DFT results

| compound | symmetry | method | remark | ΔE_mix vs. Cm MgZn2O3 and Cm CdZn2O3 [meV atom⁻¹] |
|---|---|---|---|---|
| MgCdZn4O6 | Cm | r²SCAN | doubtful: it includes the strain energy of another functional's geometry | -1.247 |